First-principles data

Formula & Space group & Case & Theory & Remark & Result \\
\hline
gas-phase ion-pair formation e⁻ + TiCl2(NMe2) → TiCl(NMe2)⁺ + Cl⁻ + e⁻ & - & - & CCSD(T)//ωB97X-D3(BJ) & not checked against measurements & thermochemical threshold Eth(0 K) 8.17 eV \\
the reaction HCHO* → HCO* + H* on Mo(321) & - & - & r²SCAN+rVV10//rev-vdW-DF2 & not checked against measurements & reaction energy at infinite separation of the adsorbed species -0.45 eV \\
an isolated pair of neutral Cl and Pd atoms & - & lowest electronic state found, spin-unrestricted & scalar-relativistic r²SCAN & - & excess of α over β electrons at an interatomic distance of 0.6 Å 1; excess of α over β electrons at an interatomic distance of 0.7 Å 1; excess of α over β electrons at an interatomic distance of 0.8 Å 1; excess of α over β electrons at an interatomic distance of 0.9 Å 1; excess of α over β electrons at an interatomic distance of 1 Å 1; excess of α over β electrons at an interatomic distance of 1.1 Å 1 \\
Si(001)-(2×1) with SB steps having rebonded edges and H passivation away from the reaction site & - & reaction GeH4(g) → GeH3* + H* (dissociative adsorption) at two neighbouring rebonded atoms at a step's foot (bare Si and bare Si), surface supercell of 4.73 nm² & r²SCAN+rVV10 & - & R(Ge-Si) in the transition-state geometry, new bond 2.85 angstrom; R(H-Si) in the transition-state geometry, new bond 2.24 angstrom; TS bond length of the Ge–H bond that is cleaved 1.58 angstrom; lower bound on ν_imag at the transition state 56 cm-1 \\
vitreous Sc₂O₃ & - & reaction Sc-O + H2O → Sc-OH + H-O of one molecule with one Sc-O bond, minimum encountered when sampling such bonds & PBE0-D3(BJ) on r²SCAN+rVV10 geometries & barely checked against measurements; a learned potential made the glass; probably about 0.2 eV too low, to judge by coupled cluster on molecules; the search is unsure in glasses with a metal; the molecule may have easier ways to react; the attacked bond doesn't fully break & ETS (vs. free gas + empty glass) -0.05 eV \\
hexagonal ruthenium metal & #194 & freestanding 1.07-nm-thick (0001)-oriented thin film, thickness: 5 atomic layers, adsorbate: H (ordered, top side only), coverage: 7.9 atoms/nm² & r2SCAN & - & optimized spacing between layers 1 and 2, counted from the top surface 2.085 angstrom; optimized spacing between layers 2 and 3, counted from the top surface 2.142 angstrom; optimized spacing between layers 3 and 4, counted from the top surface 2.153 angstrom \\
amorphous HfO2 with 6.7 OH per nm² & - & Si atom (bonded to H and 3 C) of intact adsorbed SiHMe3, coverage 0.84 per nm² & HSE06 ΔSCF on r²SCAN+rVV10 geometries & not checked against measurements; one small patch, and a learned potential made the glass & core-level Si 2p3/2 binding-energy shift (relative to Si bonded to H and 3 C in gaseous SiHMe3) -0.54 eV \\
aqueous conversion of [Ti(HPO4)(OH)3(H2O)2]⁻ (distorted octahedral, singlet, ligand bound by 1 phosphoryl O, protonated at phosphoryl O) to [Ti(HPO4)(OH)3(H2O)]⁻ (octahedral, singlet, ligand bound by 2 phosphoryl O, protonated at phosphoryl O) & - & balanced by liquid water; ligand, in any protonation state: phosphate & LC-ωPBE-D3(BJ)/SMD//B3LYP-D4 with no outer waters & not checked against measurements & standard Gibbs free energy change at 25 °C -9.8 kJ mol⁻¹ \\
diamond-cubic germanium & - & C(Ge) center, neutral charge state & HSE06 (partly with r²SCAN force constants) + T-matrix & not checked against measurements & resonance frequency for phonon scattering 3.9 THz \\
low-cristobalite SiO₂(101) with single (non-geminal) silanols at an areal density of 4.9 nm⁻² & - & ordered monolayer of the silanetriol C6H8O3Si (O-H* + R-Si(OH)3 → O-Si(OH)2R* + H2O, R = phenyl) & rev-vdW-DF2 & not checked against measurements; the silanes aren't cross-linked; a small difference, which magnifies errors; at one density or more, includes a rearrangement of the surface & incremental reaction energy per added molecule (2.45 → 4.90 nm⁻², negative if exothermic) -0.6 eV \\
isolated neutral Au–Pb atom pair & - & lowest state found, E_int/Vnn, with Vnn the nuclear repulsion energy & scalar-relativistic r²SCAN & not checked against measurements & screening function Φ(R = 0.45 Å) 0.0404; screening function Φ(R = 0.5 Å) 0.0313; screening function Φ(R = 0.6 Å) 0.0199; screening function Φ(R = 0.7 Å) 0.0132; screening function Φ(R = 0.8 Å) 0.00892; screening function Φ(R = 0.9 Å) 0.00615 \\
gas-phase ion-pair process e⁻ + C₂F₃Br → CFBr⁺ + CF₂⁻ + e⁻ & - & parent molecule: bromotrifluoroethylene & B2GP-PLYP-D3(BJ)//ωB97X-D3(BJ) & not checked against measurements & thermochemical threshold Eth(0 K) 13.13 eV \\
tetragonal (P42/nmc) Hf0.5Zr0.5O2 with uncompensated vacancies on 1.56% of the O sites & - & stress-free, one quasi-random Hf16Zr16O63 cell & PBEsol & the same calculation in r2SCAN+rVV10 missed its lab check; functionals disagree widely & average clamped static dielectric constant 65.3; lowest principal low-frequency permittivity at constant strain, electronic plus ionic 19.0; intermediate principal clamped static permittivity ε^S 87.1; largest principal low-frequency dielectric constant, clamped (fixed strain) 89.7 \\
one Ga atom on free-standing monolayer 1T-HfSe2 with one Se vacancy in the upper face & - & - & HSE06+rVV10 on r²SCAN+rVV10 geometries & the same calculation in r2SCAN+rVV10 missed its lab check & maximum binding energy over all sites, relative to the free atom (positive = bound) 2.32 eV; transition-state energy relative to the isolated atom, for passage through the sheet -0.28 eV; energy at the most stable site relative to an adatom on the pristine sheet -0.12 eV; saddle-point energy for permeation through the sheet, relative to an adatom on the pristine sheet 1.91 eV \\
tetragonal (P42/nmc) ZrO2 with La on 3.12% of the cation sites, Al on 3.12% of the cation sites and compensating vacancies on 1.56% of the O sites & - & stress-free, one quasi-random Zr30LaAlO63 cell & r²SCAN+rVV10 & - & cell volume per cation 33.75 Å^3 \\
dissociation of adsorbed C₂H₅ into adsorbed C₂H₄ and H on Rh(211) & - & - & rev-vdW-DF2 & not checked against measurements & reaction energy at infinite separation of the adsorbed species -0.42 eV \\